Calculated properties

| Compound | Symmetry | System | Method | Result |
|---|---|---|---|---|
| Ir | I4/mmm, no. 139 | Nb on a lattice site (Nb(Ir)), 1-in-36 replacement | DFT (PBEsol) | DOS within ~0.4 eV of EF 0.908 states/eV per atom |
| MgLaPt4Al2 | R-3m, no. 166 | - | DFT (PBEsol) | DOS within ~0.4 eV of EF 0.372 states/eV per atom |
| Co2Ge | P4/nmm, no. 129 | neutral B interstitial (B(i)), 24 atoms per supercell | r2SCAN meta-GGA | DOS within ~0.4 eV of EF 0.754 states/eV per atom; spin polarization ratio near the Fermi energy -45.58 %; cell spin magnetic moment 14.91 μ_B; max. atomic spin moment ms 1.655 μ_B |
| Ag2InNiF8 | P2/m, no. 10 | neutral missing F atom (V(F)) (next to 1 In), 24 atoms per supercell | r²SCAN+rVV10 | DOS within ~0.4 eV of EF 0.250 states/eV per atom; spin polarization ratio near the Fermi energy 20.78 %; cell spin magnetic moment 3 μ_B; max. atomic spin moment ms 1.669 μ_B |
| TaSi2 | P3_212, no. 153 | Ni-on-Ta substitution (Ni(Ta)), 1-in-9 replacement | DFT (PBEsol) | DOS within ~0.4 eV of EF 0.324 states/eV per atom |
| CeNi2Ge2 | I4/mmm, no. 139 | - | r2SCAN meta-GGA | DOS within ~0.4 eV of EF 1.786 states/eV per atom; spin polarization ratio near the Fermi energy 33.26 %; max. atomic spin moment ms 0.332 μ_B |
| Rh2PtCuAl8 | C222, no. 21 | - | r²SCAN+rVV10 | DOS within ~0.4 eV of EF 0.374 states/eV per atom |
| Nb2Ni2GeSi | P4mm, no. 99 | Ta-on-Nb substitution (Ta(Nb)) (next to 4 Ge, 4 Nb, 4 Ni and 1 Si), 1-in-8 replacement | DFT (PBEsol) | DOS within ~0.4 eV of EF 0.695 states/eV per atom |